| crystal | space group | case | observed | theory | remark | result |
|---|---|---|---|---|---|---|
| CdHg3SeTe3 | R3m | - | - | hybrid DFT (HSE06) | - | computed maximum gap around the Fermi energy 0.421 eV; computed HOMO-LUMO gap 0.421 eV |
| RbTlS | P3m1 | substitutional N on the S site, 1 out of 9 | - | DD-r²SCANH | - | computed maximum gap around the Fermi energy 2.114 eV; computed HOMO-LUMO gap 2.114 eV; total magnetic moment per cell 1 Bohr magnetons; largest local spin magnetic moment μ_spin 0.593 Bohr magnetons |
| Y3Sc5N8 | C2/m | P substituting for N (site 1 of 4), 1 in 16 | - | HISS | - | computed maximum gap around the Fermi energy 1.207 eV; computed HOMO-LUMO gap 1.207 eV |
| dialuminum trisulfide | R-3 | neutral Al vacancy (site 2 of 3), 70-site supercell | undoped Al2S3 (wurtzite): band gap = 4.1 eV (298 K) | AM05 | - | computed maximum gap around the Fermi energy 2.175 eV; computed HOMO-LUMO gap 0.000 eV |
| Sr2PbO4-type dicadmium stannate | - | substitutional Rh on the Cd site, 1 out of 8 | - | hybrid DFT (HSE06) | doubtful | computed maximum gap around the Fermi energy 1.059 eV |
| rhombohedral dibismuth tritelluride | R-3m | substitutional S on the Te site (3-fold site), 1 out of 21 | undoped Bi2Te3 (R-3m): band gap = 0.14 eV (298 K, indirect) | rVV10 | - | computed maximum gap around the Fermi energy 0.299 eV; computed HOMO-LUMO gap 0.299 eV |
| strontium tellurite | P21/c | - | - | CAM-B3LYP | - | computed maximum gap around the Fermi energy 8.206 eV; computed HOMO-LUMO gap 8.206 eV |
| stibnite (diantimony trisulfide) | - | substitutional C on the S site (2-fold site), 1 out of 24 | undoped Sb2S3 (Pnma): band gap = 1.62 eV | DFT (r2SCAN) | doubtful: the moment doesn't fit the electron count, so bands are partly filled on this k-mesh | computed maximum gap around the Fermi energy 0.528 eV; computed HOMO-LUMO gap 0.000 eV |
| alpha-lanthanum metaborate | - | substitutional Se on the O site (site 1 of 3), 1 out of 36 | - | DFT-PBEsol | - | computed maximum gap around the Fermi energy 3.755 eV; computed HOMO-LUMO gap 3.755 eV |
| CdHgZnTe3 | P3m1 | - | - | DD-r²SCANH | - | computed maximum gap around the Fermi energy 1.003 eV; computed HOMO-LUMO gap 1.003 eV |
| Hf2Sn2S7Se | P3m1 | neutral Sn vacancy (next to 3 S and 3 Se), 36-atom cell | - | RS-DDH | - | computed maximum gap around the Fermi energy 1.266 eV; computed HOMO-LUMO gap 1.266 eV |
| LiNbO3-type zinc tin trioxide | R3c | substitutional Zr on the Sn site, 1 out of 8 | undoped ZnSnO3 (R3c): band gap = 3.4 eV | hybrid DFT (HSE06) | - | computed maximum gap around the Fermi energy 3.478 eV; computed HOMO-LUMO gap 3.478 eV |